First-principles data

Crystal & System & Method & Remark & ⁷¹Ga NMR quadrupolar coupling parameter C_Q [MHz] \\
\hline
amorphous InGaZnO4 of low density (5.53 g/cm³) & Ga atom (bonded to 4 O at 1.84 to 1.86 Å), defect-free, quenched sample 8 & HSE06 on r2SCAN geometries & such values missed their lab check; a learned potential made the glass; the sign means little, as η is near 1 & -7.2 \\